DFT results

Q: What does r2SCAN give for Mg2Pd3Sn2 (R3m)?
A: The Fermi-level density of states is 0.37 per eV per atom.

Q: What does r2SCAN+rVV10 give for C7H14Cl2O3 (Pmn21)?
A: The EFG Vzz (Cl) is 35.8 ×10²¹ V/m², the electric field gradient asymmetry η at the chlorine nucleus is 0.08, the abs(CQ) for Cl is 70.7 MHz and the highest Cl NQR frequency is 35.4 MHz.

Task: estimate the r2SCAN result for Sc4OsGa3 (P4/mmm).
Answer: Ga 4p PDOS per atom integrated over occupied states 2.4 and mean energy of the filled gallium 4p states measured from the Fermi level -2.53 eV

Task: estimate the r2SCAN result for La2GaGe (P2_1/m).
Answer: EFG Vzz (Ga) -6.13 ×10²¹ V/m², electric field gradient asymmetry η at the gallium nucleus 0.87, abs(CQ) for Ga 25.3 MHz, highest Ga NQR frequency 14.2 MHz, EFG Vzz (Ge) -5.70 ×10²¹ V/m² and electric field gradient asymmetry η at the germanium nucleus 0.67

Q: What does r2SCAN give for Ca2Ir4ZnP3 (P-4m2) (remark: metallic, and in good metals electrons carry most of the heat)?
A: The bulk/shear modulus ratio is 2.83, the longitudinal wave velocity is 4.98 km/s, the shear-wave speed cs is 2.44 km/s, the average sound speed v_avg is 2.74 km/s, the TD is 322 K and the theoretical minimum κL is 0.85 W/m-K.

Task: estimate the r2SCAN result for ZrTiRu (Imma).
Answer: maximum ρλ over the transport axes 16.5 ×10⁻¹⁶ Ω m²

Task: estimate the r2SCAN result for Ca2RuSbO6 (P2_1/c).
Answer: C11 244 GPa, C12 149 GPa, C13 106 GPa, C22 292 GPa, C23 116 GPa and C33 294 GPa

Q: What does r2SCAN+U give for KMgPuCl6 (P-31c)?
A: The E_form is -2.3 eV per atom.

Task: estimate the r2SCAN+rVV10 result for Sr2LaUS6 (P21/c).
Answer: maximum spin moment within an atomic sphere 1.18 Bohr magnetons and E(best non-AM order) − E(best AM order) -1.1 meV per magnetic atom

Task: estimate the r2SCAN result for Hf4NbN5 (I4/m).
Answer: unscreened intraband plasma energy 6.61 eV, minimum unscreened ħω_p over polarizations 4.87 eV, ħω of the lowest plasmon 3.71 eV, energy width of the transparent range above the plasmon 0.00 eV, plasmonic figure of merit −ε′/ε″ at 633 nm 1.9 and solar absorptance at zero transmittance 21 %

Q: What does r2SCAN give for Y2Ru12Si7 (P-6)?
A: The Y-4d N(EF) per eV per Y atom is 0.47, the Ru-4d N(EF) per eV per Ru atom is 1.28 and the Si-3p N(EF) per eV per Si atom is 0.19.

Q: What does r2SCAN shifted to the HSE06 gap give for CoS (P4/m)?
A: The ordinary refractive index at 589 nm is 3.14 and the n (E ∥ c, λ = 589 nm) is 3.24.